DFT results

crystal, case, functional, remark, result
β-Si₃N₄(0001) with 6.0 × 10¹⁴ cm⁻² OH and 6.0 × 10¹⁴ cm⁻² NH, "reaction O-H* + Hf(NMe2)4 → O-Hf(NMe2)3* + HNMe2 (Hf(NMe2)4 = tetrakis(dimethylamido)hafnium) at a full inhibitor layer of bis(dimethylamino)dimethylsilane (bound by SiMe2(NMe2)2 + H* → SiC4H12N* + C2H7N; 2.0 per nm²), less one molecule per cell,, 1.50 nm² periodic slab, gas held at 10 Pa", transition-state theory on optB88-vdW//r2SCAN+rVV10, not checked against measurements; an unconfirmed saddle; the separated products may be too high; the slab has a lower form; with estimated vibrations, "log10 of the net rate per site in s⁻¹ at 150 °C, ignoring competing reactions 4.1; log10 of the net rate per site in s⁻¹ at 250 °C, ignoring competing reactions 4.1; log10 of the net rate per site in s⁻¹ at 350 °C, ignoring competing reactions 4.0"
a-TiO₂ (4.1 OH/nm²), "reaction [C4H9O3P]H* + Ru(EtCp)2 → [C4H9O3P]Ru(EtCp)* + EtCpH (Ru(EtCp)2 = bis(ethylcyclopentadienyl)ruthenium) at a full inhibitor layer of butylphosphonic acid (bound by BuPO3H2 + OH* → PC4H10O3* + H2O; 3.4 per nm²), 1.46 nm² periodic slab, gas held at 10 Pa", transition-state theory on rev-vdW-DF2//r2SCAN+rVV10, not checked against measurements; one patch of a glass that a learned potential made; with estimated vibrations, "log10 of the net rate per site in s⁻¹ at 150 °C, ignoring competing reactions -25.1; log10 of the net rate per site in s⁻¹ at 250 °C, ignoring competing reactions -20.7; log10 of the net rate per site in s⁻¹ at 350 °C, ignoring competing reactions -17.6"
bare Ru(0001), "reaction [C4H9S]* + Hf(NEtMe)4 → NEtMe* + [C4H9S]Hf(NEtMe)3 (Hf(NEtMe)4 = tetrakis(ethylmethylamido)hafnium) at a full inhibitor layer of butanethiol (bound by BuSH → C4H9S* + ½ H2; 5.7 per nm²), less one molecule per cell,, 1.57 nm² cell, gas at 10 Pa", transition-state theory on optB88-vdW//r2SCAN+rVV10, "not checked against measurements; from a constrained structure, not a true saddle; the final products' energy is unknown; with estimated vibrations", "log10 of the net rate per site in s⁻¹ at 150 °C, ignoring competing reactions -62.0; log10 of the net rate per site in s⁻¹ at 250 °C, ignoring competing reactions -51.5; log10 of the net rate per site in s⁻¹ at 350 °C, ignoring competing reactions -44.3"
Si(100)(2×1) saturated with one OH/H pair per dimer (all OH on one side of the row), "reaction O-[C3H9Si]* + Ru(EtCp)2 → O-Ru(EtCp)* + [C3H9Si]EtCp (Ru(EtCp)2 = bis(ethylcyclopentadienyl)ruthenium) at a full inhibitor layer of (dimethylamino)trimethylsilane (bound by SiMe3(NMe2) + H* → SiC3H9* + C2H7N; 3.4 per nm²), less one molecule per cell,, 1.18 nm² periodic slab, gas held at 10 Pa", transition-state theory on r2SCAN+rVV10, "not checked against measurements; from a constrained structure, not a true saddle; the final products' energy is unknown; with estimated vibrations", "log10 of the net rate per site in s⁻¹ at 150 °C, ignoring competing reactions -53.0; log10 of the net rate per site in s⁻¹ at 250 °C, ignoring competing reactions -43.5; log10 of the net rate per site in s⁻¹ at 350 °C, ignoring competing reactions -37.0"
"Mo (110), bare", "reaction SiH3(NiPr2) → SiH2(NiPr2)* + H* (SiH3(NiPr2) = (diisopropylamino)silane) at a full inhibitor layer of (dimethylamino)trimethylsilane (bound by SiMe3(NMe2) → SiC5H14N* + ½ H2; 2.0 per nm²), 1.54 nm² periodic slab, gas held at 10 Pa", transition-state theory on optB88-vdW//r2SCAN+rVV10, "not checked against measurements; an upper limit; its electronic state is in doubt; other bonds change too; the inhibitors move aside, over an unknown barrier; with estimated vibrations", "log10 of the net rate per site in s⁻¹ at 150 °C, ignoring competing reactions 4.3; log10 of the net rate per site in s⁻¹ at 250 °C, ignoring competing reactions 4.3; log10 of the net rate per site in s⁻¹ at 350 °C, ignoring competing reactions 4.3"
"Cu (111), bare", "reaction Si2Cl6 → Si(SiCl3)Cl2* + Cl* at a full inhibitor layer of butanethiol (bound by BuSH → C4H9S* + ½ H2; 6.1 per nm²), 1.48 nm² periodic slab, gas held at 10 Pa", transition-state theory on rev-vdW-DF2//r2SCAN+rVV10, "not checked against measurements; a surface atom is drawn up, over an unknown barrier; from a constrained structure, not a true saddle; its electronic state is in doubt; the final products' energy is unknown; with estimated vibrations", "log10 of the net rate per site in s⁻¹ at 250 °C, ignoring competing reactions -21.2; log10 of the net rate per site in s⁻¹ at 400 °C, ignoring competing reactions -16.5; log10 of the net rate per site in s⁻¹ at 550 °C, ignoring competing reactions -13.5"
a-SiO₂ (4.1 OH/nm²), "reaction [CHO2]* + HfCp(NMe2)3 → NMe2* + [CHO2]Hf(C5H5)(NMe2)2 (HfCp(NMe2)3 = (cyclopentadienyl)tris(dimethylamido)hafnium) at a full inhibitor layer of HCOOH (bound by HCOOH + OH* → CHO2* + H2O; 4.1 per nm²), less one molecule per cell,, 1.45 nm² periodic slab, gas held at 10 Pa", transition-state theory on r2SCAN+rVV10, "not checked against measurements; from a constrained structure, not a true saddle; one patch of a glass that a learned potential made; the separated products may be too high; the slab has a lower form; with estimated vibrations", "log10 of the net rate per site in s⁻¹ at 150 °C, ignoring competing reactions -2.3; log10 of the net rate per site in s⁻¹ at 250 °C, ignoring competing reactions -2.8; log10 of the net rate per site in s⁻¹ at 350 °C, ignoring competing reactions -3.1"
bare TiN(100) slab, "reaction Ru(PhEt)(Et-chd) → Ru(PhEt)* + Et-chd* (Ru(PhEt)(Et-chd) = (1-ethyl-1,4-cyclohexadiene)(ethylbenzene)ruthenium) at a full inhibitor layer of butanal (bound by butanal → C4H7O* + ½ H2; 5.6 per nm²), less one molecule per cell,, 1.78 nm² periodic slab, gas held at 10 Pa", transition-state theory on r2SCAN+rVV10, "not checked against measurements; a structure isn't fully relaxed; from a constrained structure, not a true saddle; the final products' energy is unknown; with estimated vibrations", "log10 of the net rate per site in s⁻¹ at 150 °C, ignoring competing reactions -52.5; log10 of the net rate per site in s⁻¹ at 250 °C, ignoring competing reactions -42.7; log10 of the net rate per site in s⁻¹ at 350 °C, ignoring competing reactions -36.0"
Cu2O(100) with 5.6 bridging OH per nm² (a model of copper's native oxide), "reaction [C2H5O]* + Ru(tmm)(CO)3 → [C2H5O]Ru(tmm)(CO)2* + CO (Ru(tmm)(CO)3 = tricarbonyl(trimethylenemethane)ruthenium) at a full inhibitor layer of ethanol (bound by EtOH + OH* → C2H5O* + H2O; 5.6 per nm²), 1.43 nm² cell, gas at 10 Pa", transition-state theory on HSE06-D3(BJ)//r2SCAN+rVV10, "not checked against measurements; from a constrained structure, not a true saddle; the final products' energy is unknown; with estimated vibrations", "log10 of the net rate per site in s⁻¹ at 150 °C, ignoring competing reactions -49.4; log10 of the net rate per site in s⁻¹ at 250 °C, ignoring competing reactions -40.1; log10 of the net rate per site in s⁻¹ at 350 °C, ignoring competing reactions -33.8"
OH-terminated a-MoO₃ (4.1 OH/nm²) as a model for molybdenum native oxide, "reaction HfI4 → HfI3* + I*, 1.46 nm² periodic slab, gas held at 10 Pa", transition-state theory on r2SCAN+rVV10, "this method missed its lab check on sticking probabilities; a higher saddle may lie on the way; includes a rearrangement of the surface; no saddle was found; one patch of a glass that a learned potential made; the path is probably at a poor site; the product can fall back, so it assumes a further step that takes 1 s", "log10 of the net rate per site in s⁻¹ at 150 °C, ignoring competing reactions -2.9; log10 of the net rate per site in s⁻¹ at 250 °C, ignoring competing reactions -2.7; log10 of the net rate per site in s⁻¹ at 350 °C, ignoring competing reactions -4.3; log10 of the net rate per site in s⁻¹ at 450 °C, ignoring competing reactions -5.6"
"W (110), bare", "reaction HfCl4 → HfCl3* + Cl* at a full inhibitor layer of diethyl sulfide (bound by Et2S → C2H5S* + C2H5*; 2.7 per nm²), 1.48 nm² periodic slab, gas held at 10 Pa", transition-state theory on optB88-vdW//r2SCAN+rVV10, "not checked against measurements; from a constrained structure, not a true saddle; the product can fall back, so it assumes a further step that takes 1 s; the top may be a constrained point on the way into the layer; with estimated vibrations", "log10 of the net rate per site in s⁻¹ at 150 °C, ignoring competing reactions -5.9; log10 of the net rate per site in s⁻¹ at 250 °C, ignoring competing reactions -7.4; log10 of the net rate per site in s⁻¹ at 350 °C, ignoring competing reactions -8.5"
a-HfO₂ (6.7 OH/nm²), "reaction O-[C3H9Si]* + Hf(NMe2)4 → O-Hf(NMe2)3* + [C3H9Si]NMe2 (Hf(NMe2)4 = tetrakis(dimethylamido)hafnium) at a full inhibitor layer of hexamethyldisilazane (bound by SiMe3(NHSiMe3) + H* → SiC3H9* + SiC3H11N; 2.5 per nm²), less one molecule per cell,, 1.19 nm² periodic slab, gas held at 10 Pa", transition-state theory on optB88-vdW//r2SCAN+rVV10, "not checked against measurements; from a constrained structure, not a true saddle; one patch of a glass that a learned potential made; other bonds change too; with estimated vibrations", "log10 of the net rate per site in s⁻¹ at 150 °C, ignoring competing reactions -5.5; log10 of the net rate per site in s⁻¹ at 250 °C, ignoring competing reactions -5.8; log10 of the net rate per site in s⁻¹ at 350 °C, ignoring competing reactions -6.1"